First-principles data

## CaF2 (P42/mnm, No. 136)
DFT (r2SCAN) results
ratio of bulk to shear moduli (K/G): 3.09
compressional wave velocity: 6.11 km s⁻¹
shear-wave speed cs: 2.90 km s⁻¹
average acoustic velocity: 3.27 km s⁻¹
T_Debye: 387 K
minimum lattice contribution to the thermal conductivity: 1.1 W/m·K
lab value: CaF2 (Fm-3m): longitudinal speed of sound 6.679 km/s (295.5 K, Hill average of single-crystal constants), Debye temperature 470 K (calorimetric, fit at T near theta/2); CaF2 (fluorite, Fm-3m): transverse speed of sound 3.62 km/s (isotropic polycrystal average)

## CaGa3Mg9 (C2/m, No. 12)
DFT (r2SCAN) results
remark: metallic, and in good metals electrons carry most of the heat
ratio of bulk to shear moduli (K/G): 1.90
compressional wave velocity: 5.20 km s⁻¹
shear-wave speed cs: 2.89 km s⁻¹
average acoustic velocity: 3.22 km s⁻¹
T_Debye: 344 K
minimum lattice contribution to the thermal conductivity: 0.79 W/m·K

## Ge2Sc6SeTe3 (C2/m, No. 12)
DFT (r2SCAN) results
remark: metallic, and in good metals electrons carry most of the heat
ratio of bulk to shear moduli (K/G): 1.54
compressional wave velocity: 5.13 km s⁻¹
shear-wave speed cs: 3.03 km s⁻¹
average acoustic velocity: 3.36 km s⁻¹
T_Debye: 350 K
minimum lattice contribution to the thermal conductivity: 0.77 W/m·K

## AuEr2 (Pnma, No. 62)
DFT (r2SCAN) results
remark: metallic, and in good metals electrons carry most of the heat
ratio of bulk to shear moduli (K/G): 2.66
compressional wave velocity: 3.05 km s⁻¹
shear-wave speed cs: 1.53 km s⁻¹
average acoustic velocity: 1.71 km s⁻¹
T_Debye: 174 K
minimum lattice contribution to the thermal conductivity: 0.40 W/m·K

## Ag3F8 (P21/c)
DFT (r2SCAN) results
ratio of bulk to shear moduli (K/G): 2.33
compressional wave velocity: 2.91 km s⁻¹
shear-wave speed cs: 1.52 km s⁻¹
average acoustic velocity: 1.70 km s⁻¹
T_Debye: 212 K
minimum lattice contribution to the thermal conductivity: 0.58 W/m·K

## rruffite (Ca2Cu(AsO4)2·2H2O)
DFT (r2SCAN) results
ratio of bulk to shear moduli (K/G): 1.91
compressional wave velocity: 5.85 km s⁻¹
shear-wave speed cs: 3.25 km s⁻¹
average acoustic velocity: 3.62 km s⁻¹
T_Debye: 490 K
minimum lattice contribution to the thermal conductivity: 1.4 W/m·K

## AsKLi2 (Pmmn, No. 59)
DFT (r2SCAN) results
ratio of bulk to shear moduli (K/G): 1.53
compressional wave velocity: 4.22 km s⁻¹
shear-wave speed cs: 2.50 km s⁻¹
average acoustic velocity: 2.76 km s⁻¹
T_Debye: 288 K
minimum lattice contribution to the thermal conductivity: 0.63 W/m·K

## C30H24CoN8O10 (P-1, No. 2)
r2SCAN+rVV10 results
ratio of bulk to shear moduli (K/G): 2.16
compressional wave velocity: 5.21 km s⁻¹
shear-wave speed cs: 2.79 km s⁻¹
average acoustic velocity: 3.11 km s⁻¹
T_Debye: 441 K
minimum lattice contribution to the thermal conductivity: 1.4 W/m·K